DFT results

Formula & Symmetry & System & Method & one-shot GW electron affinity at the most stable facet [eV] & Ionisation energy of the most stable surface (G₀W₀) [eV] & experiment \\
\hline
polar orthorhombic O$_2$Zr & - & (210) facet & G0W0 from r2SCAN, with the vacuum from r2SCAN & 1.99 & 7.80 & O2Zr (phase not stated): electron affinity 2.5 eV \\
AlN$_2$Sc & Pna2$_1$ & (100) facet & G0W0 from r2SCAN, with the vacuum from r2SCAN & 0.83 & 5.65 & - \\